We ran r²SCAN on the (001) surface of NbIr4Zn3 [C2/m] (slab: large) and found that its r2SCAN-calculated hydrogen adsorption energy ΔE_H is 0.01 eV.

We ran r²SCAN on a CuRu2I6(001) slab [Cm] (slab: large) and found that its r2SCAN-calculated hydrogen adsorption energy ΔE_H is 0.32 eV, its ΔE_CO* (r2SCAN) is -0.58 eV and its atomic hydrogen adsorption energy minus CO adsorption energy from the r²SCAN meta-GGA is 0.90 eV.

We ran r²SCAN on a Pt3Au(001) slab [P4/mmm] and found that its r2SCAN-calculated hydrogen adsorption energy ΔE_H is -0.05 eV, its r2SCAN-calculated sulfur adsorption energy ΔE_S is -0.47 eV and its r2SCAN adsorption energy of H relative to that of S is 0.42 eV.

When a MoP2S(001) slab [P-1] (slab: large) is calculated with r²SCAN, the r2SCAN-calculated hydrogen adsorption energy ΔE_H is 0.08 eV, the ΔE_OH* (r2SCAN) is 0.13 eV and the atomic hydrogen adsorption energy minus OH adsorption energy from the r²SCAN meta-GGA is -0.04 eV.

When a CrNb5AsTe7(10-1) slab [Pm] (slab: large) is calculated with r²SCAN, the r2SCAN-calculated hydrogen adsorption energy ΔE_H is -0.47 eV, the r2SCAN-calculated nitrogen adsorption energy ΔE_N is -0.24 eV and the r2SCAN adsorption energy of H relative to that of N is -0.23 eV.

We ran r²SCAN on Co2NiCuAl6 [P3m1] (slab: large) and found that its r2SCAN-calculated hydrogen adsorption energy ΔE_H is -0.69 eV and its ΔE_CH3* (r2SCAN) is 0.16 eV.

When a CoNi8Cu6(0001) slab [P-3m1] (slab: large) is calculated with r²SCAN, the r2SCAN-calculated hydrogen adsorption energy ΔE_H is -0.28 eV, the r2SCAN-calculated sulfur adsorption energy ΔE_S is -1.19 eV and the r2SCAN adsorption energy of H relative to that of S is 0.92 eV.

When Cu3Cd2Ga [P4132] (slab: large) is calculated with r²SCAN (remark: −0.78 eV and −0.12 eV on other faces), the r2SCAN-calculated hydrogen adsorption energy ΔE_H is -0.47 eV.